* MgZnO2 (space group P4/mmm), 15 GPa: PET-OMat-S (machine-learned potential) mean lattice thermal conductivity at 300 K 27.09 W/(m K), lattice thermal conductivity across the c axis at 300 K 27.62 W/(m K), lattice thermal conductivity along the c axis at 300 K 26.04 W/(m K), mean lattice thermal conductivity at 300 K with a single isotope of each element 28.21 W/(m K)
* Mg3HgTe4 (space group P-43m): SCAN0 calculated band gap 2.7 eV
* HfRu2Ti (space group P4/mmm), on the lattice of HfRu2In: mBEEF density of states within about 0.2 eV of the Fermi level 0.220 states/eV per atom, mean Fermi velocity 6.627 10⁵ m/s
* Zr5Zn (space group P4/mmm): PBEsol lowest optical phonon at the zone centre (negative if imaginary) 62.85 cm⁻¹, resistivity from phonons at 300 K (in the basal plane) 53.38 μΩ cm, resistivity from phonons at 300 K (along c) 136.7 μΩ cm, electron-phonon coupling constant λ 0.937, electrons' mean free path at 300 K 1.863 nm